a bilayer of GaSe-type Ga2SSe (S-Ga-Ga-Se from the bottom) on SnS2 in AbC AccA stacking, sites lettered from the bottom, anions in capitals, strained to a common lattice
functional: LDA
remark: not checked against measurements
interlayer spacing between the facing atomic planes: 2.922 Å
electrostatic potential step (vacuum above minus below): 299.8 mV
interlayer shear mode of rigid layers: 17.7 cm-1
interlayer breathing mode of rigid layers: 31.2 cm-1

ZrSSe-on-HfSe2 bilayer, AbC AbC stacked, with the ZrSSe layer ordered S-Zr-Se upward, stacking listed bottom to top, anions in uppercase, layers strained to a common in-plane lattice constant
functional: optB86b-vdW
remark: not checked against measurements; sensitive to the choice of valence shells
interlayer spacing between the facing atomic planes: 2.976 Å

bilayer of ZrSSe (Se-Zr-S from the bottom) on ZrSSe (S-Zr-Se from the bottom) in AbC AbC stacking, sites labeled bottom to top, uppercase for anions and lowercase for cations
functional: r2SCAN+rVV10
remark: not checked against measurements
interlayer spacing between the facing atomic planes: 3.082 Å
interlayer shear mode of rigid layers: 19.1 cm-1
interlayer breathing mode of rigid layers: 34.9 cm-1

PtSSe-on-PtS2 bilayer, AbC AbC stacked, with the PtSSe layer ordered S-Pt-Se upward, stacking listed bottom to top, anions in uppercase, layers strained to a common in-plane lattice constant
functional: optB86b-vdW
remark: not checked against measurements; sensitive to the choice of valence shells
interlayer spacing between the facing atomic planes: 2.447 Å

bilayer of MoSiGeN4 (N-Si-N-Mo-N-Ge-N from the bottom) on MoSi2N4 in AbBcBbA BcCaCcB stacking, stacking listed bottom to top, anions in uppercase, layers strained to a common in-plane lattice constant
functional: optB86b-vdW
remark: not checked against measurements
interlayer spacing between the facing atomic planes: 2.983 Å
electrostatic potential step (vacuum above minus below): -417.5 mV
interlayer shear mode of rigid layers: 17.4 cm-1
interlayer breathing mode of rigid layers: 31.6 cm-1

two-layer PtSSe on ZrS2 heterostructure in the AbC AcB stacking, with S-Pt-Se sequence from the bottom in the top layer, stacking listed bottom to top, anions in uppercase, layers strained to a common in-plane lattice constant
functional: optB86b-vdW
remark: not checked against measurements; sensitive to the choice of valence shells
interlayer spacing between the facing atomic planes: 2.915 Å

AbBcA BaCcB-stacked bilayer Ga2Te3 (α-In2Se3 structure) with the tetrahedral sides facing outward, sites labeled bottom to top, uppercase for anions and lowercase for cations
functional: r2SCAN+rVV10
remark: not checked against measurements; a layer's own planes slip at some shifts, so it may keep its form only by symmetry
interlayer spacing between the facing atomic planes: 3.353 Å
electrostatic potential step (vacuum above minus below): 71.7 mV
interlayer shear mode of rigid layers: 11.4 cm-1
interlayer breathing mode of rigid layers: 18.7 cm-1
mean electrostatic potential at the upper layer's atoms minus the lower's: 68.2 mV
electron transfer from the lower layer to the upper: -1.47 ×10¹² cm⁻²

bilayer of GaSe-type GaInS2 (S-Ga-In-S from the bottom) on SnSe2 in AbC AccA stacking, stacking listed bottom to top, anions in uppercase, layers strained to a common in-plane lattice constant
functional: rev-vdW-DF2
remark: not checked against measurements; sensitive to the choice of valence shells
interlayer spacing between the facing atomic planes: 3.106 Å

bilayer of H-MoSTe (S-Mo-Te from the bottom) on H-MoSTe (Te-Mo-S from the bottom) in AbA BcB stacking, sites labeled bottom to top, uppercase for anions and lowercase for cations
functional: optB86b-vdW
remark: not checked against measurements; sensitive to the choice of valence shells
interlayer spacing between the facing atomic planes: 2.930 Å

two-layer SnSSe on ZrSe2 heterostructure in the AbC AcB stacking, with S-Sn-Se sequence from the bottom in the top layer, stacking listed bottom to top, anions in uppercase, layers strained to a common in-plane lattice constant
functional: LDA
remark: not checked against measurements; rough, as the gap is nearly or fully closed
interlayer spacing between the facing atomic planes: 2.781 Å
electrostatic potential step (vacuum above minus below): 315.8 mV
interlayer shear mode of rigid layers: 18.7 cm-1
interlayer breathing mode of rigid layers: 35.4 cm-1

antiparallel MgBr2/ZrSe2 heterobilayer with AbC AcB stacking (MgBr2 on top), stacking listed bottom to top, anions in uppercase, layers strained to a common in-plane lattice constant
functional: rev-vdW-DF2
remark: not checked against measurements; sensitive to the choice of valence shells
interlayer spacing between the facing atomic planes: 3.171 Å

antiparallel GaSe-type AlS/HfS2 heterobilayer (AlS on top) in AbC/AccA stacking, stacking listed bottom to top, anions in uppercase, layers strained to a common in-plane lattice constant
functional: optB86b-vdW
remark: not checked against measurements
interlayer spacing between the facing atomic planes: 3.064 Å
electrostatic potential step (vacuum above minus below): 53.6 mV
interlayer shear mode of rigid layers: 18.7 cm-1
interlayer breathing mode of rigid layers: 38.1 cm-1

bilayer of BiTeI (I-Bi-Te from the bottom) on BiTeI (Te-Bi-I from the bottom) in AbC AcB stacking, sites labeled bottom to top, uppercase for anions and lowercase for cations
functional: r2SCAN+rVV10
remark: not checked against measurements
interlayer spacing between the facing atomic planes: 3.362 Å
electrostatic potential step (vacuum above minus below): 2.4 mV
interlayer shear mode of rigid layers: 10.2 cm-1
interlayer breathing mode of rigid layers: 20.8 cm-1
mean electrostatic potential at the upper layer's atoms minus the lower's: 2.4 mV
electron transfer from the lower layer to the upper: -0.10 ×10¹² cm⁻²

bilayer of GaSe-type Ga2SeTe (Te-Ga-Ga-Se from the bottom) on SnSe2 in AbC AbbA stacking, stacking listed bottom to top, anions in uppercase, layers strained to a common in-plane lattice constant
functional: LDA
remark: not checked against measurements; rough, as the gap is nearly or fully closed
interlayer spacing between the facing atomic planes: 2.987 Å
electrostatic potential step (vacuum above minus below): 117.3 mV
interlayer shear mode of rigid layers: 18.3 cm-1
interlayer breathing mode of rigid layers: 25.9 cm-1

a bilayer of H-WSeTe (Se-W-Te from the bottom) in AbA BaB stacking, sites lettered from the bottom, anions in capitals
functional: optB86b-vdW
remark: not checked against measurements; sensitive to the choice of valence shells
interlayer spacing between the facing atomic planes: 3.294 Å

bilayer of WSiGeN4 (N-Si-N-W-N-Ge-N from the bottom) on WSi2N4 in AbBcBbA BaAcAaB stacking, stacking listed bottom to top, anions in uppercase, layers strained to a common in-plane lattice constant
functional: rev-vdW-DF2
remark: not checked against measurements
interlayer spacing between the facing atomic planes: 2.874 Å
electrostatic potential step (vacuum above minus below): -545.1 mV
interlayer shear mode of rigid layers: 20.8 cm-1
interlayer breathing mode of rigid layers: 28.1 cm-1

stack of two identically oriented CaI2 monolayers arranged as AbC AbC, sites labeled bottom to top, uppercase for anions and lowercase for cations
functional: r2SCAN+rVV10
interlayer spacing between the facing atomic planes: 3.460 Å
interlayer shear mode of rigid layers: 12.6 cm-1
interlayer breathing mode of rigid layers: 24.0 cm-1

antiparallel bilayer PbCl2 (CdI2 structure) in AbC AcB stacking, sites labeled bottom to top, uppercase for anions and lowercase for cations
functional: LDA
remark: not checked against measurements
interlayer spacing between the facing atomic planes: 2.498 Å
electrostatic potential step (vacuum above minus below): -113.2 mV
interlayer shear mode of rigid layers: 20.4 cm-1
interlayer breathing mode of rigid layers: 28.1 cm-1
mean electrostatic potential at the upper layer's atoms minus the lower's: -114.0 mV

a parallel bilayer of GaSe-type AlSe on SnS2 in AbC AbbA stacking, sites lettered from the bottom, anions in capitals, strained to a common lattice
functional: optB86b-vdW
remark: not checked against measurements; sensitive to the choice of valence shells
interlayer spacing between the facing atomic planes: 3.072 Å